First-principles data

V_O + N near the interface of a-SiO<sub>2</sub> on a-InGaZnO<sub>4</sub> (model 2), 0.5 Å into the amorphous SiO2 from interface 2 by TASK (remark: one site in one model; a metastable level in HSE06; includes a wider rearrangement of the stack; the same calculation in HSE06 missed its lab check) => trap energy E<sub>T</sub> − E<sub>V</sub> for the +2/+1 transition, with respect to the a-InGaZnO<sub>4</sub> valence band 1.18 eV